When the reaction GeCl2(g) → GeCl2* (addition to dangling bonds; the Ge atom bridges the two sites) at neighbouring atoms of two dimers in one row (bare Si and bare Si) on 2×1 reconstruction of the clean Si(001) surface (in-plane supercell area 2.36 nm²) is calculated with r2SCAN+rVV10 (remark: this method missed its lab check on barriers; a state with two lone dangling bonds may have a lower, spin-polarized form; no saddle was found), the Ea from the start of the path is 0.00 eV.

When the reaction O-H* + AlMe3 → O-AlMe2* + CH4 (first ligand exchange) on amorphous SiO2 with 4.1 OH per nm² (1.45 nm² cell) is calculated with HSE06-D3(BJ)//r2SCAN+rVV10 (remark: r2SCAN+rVV10 missed its lab check on barriers; one patch of a glass that a learned potential made), the energy barrier relative to the adsorbed reactants is 0.21 eV, the E(TS) − E(separated reactants) is -0.88 eV and the E(TS) − E(adsorbed products) is 1.64 eV.

When the etch step (*N)2(*NH)SiF + HF(g) → (*N)2SiF2···*NH2 (HF adding across the Si-N back bond (to *NH); biaxially strained by +4%) on (0001)-oriented β-Si3N4 covered by NH2 and NH species at respective areal densities of 6.0 and 6.0 per nm² (A_cell = 1.62 nm²) is calculated with HSE06-D3(BJ)//r2SCAN+rVV10 (remark: r2SCAN+rVV10 missed its lab check on barriers; a higher saddle may lie on the way), the activation barrier relative to the adsorbed reactants is 1.28 eV, the ΔE‡ measured from the separated reactants is 0.61 eV and the ΔE‡_rev is 0.42 eV.

We ran ωB97M-V//r2SCAN+rVV10 with a CCSD(T) cluster correction on the reaction AsH3(g) → AsH2* + H* (dissociative adsorption) at the two atoms of one dimer (bare Ge and bare Ge) on otherwise H-covered Si(001)-2×1 (2.36 nm² cell) (remark: r2SCAN+rVV10 missed its lab check on barriers) and found that its activation barrier relative to the adsorbed state is 0.75 eV, its apparent barrier referenced to separated reactants is -0.01 eV and its backward reaction barrier is 2.09 eV.

We ran HSE06-D3(BJ)//r2SCAN+rVV10 on the reaction N2H4(g) → N2H3* + H* (dissociative adsorption; N2H3 goes to the Ga rest atom and H to the Ga adatom) at an adatom and the nearest rest atom (bare Ga and bare Ga) on clean GaN(0001)-2×2 with Ga adatoms (1.05 nm² cell) (remark: r2SCAN+rVV10 missed its lab check on barriers) and found that its activation barrier relative to the adsorbed state is 1.22 eV, its apparent barrier referenced to separated reactants is -0.68 eV and its backward reaction barrier is 0.67 eV.

We ran r2SCAN+rVV10 on the reaction O-H* + RuO4 → O-RuO3(OH)* on 4H-SiC(0001) surface with one OH group bonded to each topmost Si (in-plane cell area 0.98 nm²) (remark: this method missed its lab check on barriers; a higher saddle may lie on the way; an electron probably moves on adsorption; on the hexagonally stacked one of this polytype's two terraces; the path was followed in a higher electronic state) and found that its activation energy from the adsorbed state is 1.43 eV.

When the reaction PH3(g) → PH2* + H* (dissociative adsorption) at the two atoms of one dimer (bare As and bare As) on clean β2(2×4)-reconstructed GaAs(001) (topmost dimer, cell area 2.55 nm²) is calculated with RPBE//r2SCAN+rVV10 (remark: r2SCAN+rVV10 missed its lab check on barriers), the activation barrier relative to the adsorbed state is 1.42 eV, the apparent barrier referenced to separated reactants is 1.27 eV and the barrier for the back reaction out of an intermediate is 1.02 eV.

When the reaction O-H* + Mo(NtBu)2(NMe2)2 → O-Mo(NtBu)2(NMe2)* + HNMe2 (Mo(NtBu)2(NMe2)2 = bis(tert-butylimido)bis(dimethylamido)molybdenum) at a full inhibitor layer of butylphosphonic acid (bound by BuPO3H2 + OH* → PC4H10O3* + H2O; 5.4 per nm²) on amorphous Al2O3 with 7.2×10¹⁴ OH/cm² (in-plane cell area 1.11 nm²) is calculated with rev-vdW-DF2//r2SCAN+rVV10 (remark: not checked against measurements; crowded by its periodic images; from a constrained structure, not a true saddle; one patch of a glass that a learned potential made; the reference layer relaxed to a lower form; the slab has a lower form), the activation energy from the adsorbed state is 18.86 eV.